Simulation summary

| Crystal | Space group | Method | MLIP-relaxed volume [Å^3/atom] | Formation energy ΔE$_{f}$ with structures relaxed and evaluated by a machine-learned interatomic potential [eV atom⁻¹] | MLIP energy above competing phases (MLIP-relaxed structures) [meV atom⁻¹] |
|---|---|---|---|---|---|
| NiSi$_{9}$ | I-4, #82 | the learned potential PET-OMATPES, at its own relaxed structure and not DFT's | 19.35 | 0.178 | 281 |